Q: What does r²SCAN give for substitutional N at the O site in amorphous In2O3 (charge -1, as a nitride ion, with N bonded to In at 2.11 Å, In at 2.18 Å, In at 2.23 Å, In at 2.26 Å) (remark: a learned potential made the glass; in a larger cell the conduction band may take its electrons)?
A: The ω_max of the defect (harmonic, host fixed) is 618 cm^-1 and the Bader effective charge of that N is -1.48 e.